Simulation summary

Compound & Case & Functional & Remark & Result \\
\hline
hydroxylated m-ZrO2(-111), bridging OH coverage 4.5 nm⁻² & reaction [C4H11O3P]* + Ru(tmm)(CO)3 → [C4H11O3P]Ru(tmm)(CO)2* + CO (Ru(tmm)(CO)3 = tricarbonyl(trimethylenemethane)ruthenium) at a full inhibitor layer of butylphosphonic acid (bound by BuPO3H2 + OH* → PC4H10O3* + H2O; 4.5 per nm²), in-plane cell area 1.33 nm² & ωB97M-V//r2SCAN+rVV10 & not checked against measurements; the reference layer relaxed to a lower form; the separated products may be too high & reaction energy from the separated reactants to the separated products 1.52 eV \\
CH2NCH(a) → CH2N(a) + CH(a) at the Si-terminated MoSi2(112) surface, tetragonal polymorph & - & optB88-vdW//rev-vdW-DF2 & not checked against measurements; the surface itself rearranges & reaction energy with each species adsorbed separately -0.64 eV \\
decomposition of adsorbed COOH to adsorbed CO and adsorbed OH on the Mo(321) surface & - & r2SCAN+rVV10//rev-vdW-DF2 & not checked against measurements & reaction energy with each species adsorbed separately -1.75 eV \\
otherwise uncovered silicon (001) surface with 2×1 periodicity & reaction Ga(CH3)2* → GaCH3* + CH3* (decomposition of an adsorbed fragment; the group's CH3 moves to a surface Si atom that is three or more bonds from its site, and its Ga atom bonds to a surface Si atom that is two bonds from its site) at the two atoms of one dimer (Si-Ga(CH3)2 and Si-CH3), in-plane supercell area 2.36 nm² & rev-vdW-DF2//r2SCAN+rVV10 & not checked against measurements & reaction energy to the product, at the best site found -1.39 eV \\
reaction Ru(dmpd)* + O* → Ru(CH3C(CH2)CC(CH2)CH3)* + OH* on Ru(10-11) & dmpd: 2,4-dimethylpentadienyl & optB88-vdW//rev-vdW-DF2 & this method puts whole depositions too far uphill & reaction energy with each species adsorbed separately 0.52 eV \\
amorphous SiO2 of ordinary density, built by bond switching & reaction Si-O + H2O → Si-OH + H-O of one molecule with one Si-O bond, mean over 3 typical bonds & r2SCAN on r2SCAN+rVV10 geometries & the same calculation in r2SCAN+rVV10 missed its lab check on reaction energies; the glass is a bond-switching model; at some sites the attacked bond doesn't fully break & reaction energy relative to the gas-phase molecule and the pristine glass (negative = exothermic) 0.61 eV \\
clean Si(001)-2×1 at an in-plane strain of −3.0% & reaction P (adatom) + Si (top layer) → P (top layer) + Si (adatom) (an adatom's exchange into the top layer), in-plane supercell area 2.22 nm² & r2SCAN+rVV10 & not checked against measurements & reaction energy, E(products) − E(reactants) 0.44 eV; reaction energy to the product, at the best site found -0.03 eV \\
decomposition of adsorbed CH2C(O)CC(CH)O to adsorbed CH2C(O)CCO and adsorbed CH on the Ir(211) surface & - & r2SCAN+rVV10//rev-vdW-DF2 & not checked against measurements & reaction energy with each species adsorbed separately -0.07 eV \\
formation of B* and O* from BO* on the Ru/Si-terminated (110) slab of RuSi in its CsCl-type phase & - & rev-vdW-DF2 & not checked against measurements & reaction energy with each species adsorbed separately 1.29 eV \\
CHCCH(a) → CHC(a) + CH(a) at the Si-terminated TaSi2(10-12) surface & - & RPBE//rev-vdW-DF2 & not checked against measurements; the surface itself rearranges & reaction energy with each species adsorbed separately -0.20 eV \\
reaction Mo((CH3)3CN)2(N(CH3)2)2(NH3)* → Mo((CH3)3CN)2(HN(CH3)2)(N(CH3)2)(NH2)* on Mo/N-terminated β-Mo2N(001) & - & RPBE//rev-vdW-DF2 & this method puts whole depositions too far uphill; the program warned about an electronic state & reaction energy with each species adsorbed separately -0.37 eV \\
clean (110) surface of InAs & reaction Sn (adatom) + In (top layer) → Sn (top layer) + In (adatom) (an adatom's exchange into the top layer), in-plane supercell area 1.57 nm² & HSE06-D3(BJ)//r2SCAN+rVV10 & not checked against measurements & reaction energy, E(products) − E(reactants) -0.50 eV \\
surface reaction SiH3F* → SiH2F* + H* on the Si-terminated IrSi(011) surface (axes b < a < c) & - & rev-vdW-DF2 & not checked against measurements & reaction energy with each species adsorbed separately -1.63 eV \\
splitting of chemisorbed AlHCl2 into adsorbed AlCl2 and a hydrogen adatom on Al-terminated Al3Ta(110) & - & rev-vdW-DF2 & this method puts whole depositions too far uphill & reaction energy with each species adsorbed separately 0.69 eV \\
organosilicate glass (SiCOH) with one methyl group to each Si (modelled as Si22C22O33H66) & reaction Si-CH3 + H2O → Si-OH + CH4 of one molecule with one Si-CH3 bond, at one 1.84 Å bond picked for a low transition state, with the attacked Si bonded to 3 O and 1 C, and the leaving C to 3 H and 1 Si at angles of 111°, 111° and 112° to the bond & PBE0-D3(BJ) on r2SCAN+rVV10 geometries & the same calculation in r2SCAN+rVV10 missed its lab check on reaction energies; the glass is a bond-switching model & reaction energy E_rxn (w.r.t. the isolated molecule and bare glass, by-product outgassed, negative if downhill) -1.14 eV \\
non-crystalline AlN & reaction Al-N + NH3 → Al-NH2 + H-N of one molecule with one Al-N bond, at one 1.86 Å bond picked for a low product, with the attacked Al bonded to 4 N, and the leaving N to 4 Al at angles of 94°, 101° and 139° to the bond & r2SCAN+rVV10 & this method missed its lab check on reaction energies; a learned potential made the glass; other bonds change too; the search is unsure in glasses with a metal; the attacked bond doesn't fully break; includes a lasting rearrangement of the glass & reaction energy relative to the gas-phase molecule and the pristine glass (negative = exothermic) -0.77 eV \\